DFT results

Compound; Space group; System; Method; Remark; Result
Mg5Zn4Al4; P-1; neutral Mg vacancy (4-fold site), 26-atom cell, from the pure elements; r2SCAN; -; defect formation enthalpy ΔHf 1.04 eV
CuMg2Sc3; P4/mmm, No. 123; (110) face, thickness t = 9.2 Å; OFR2; doubtful: it includes the strain energy of another functional's geometry; surface formation energy 1.20 J/m²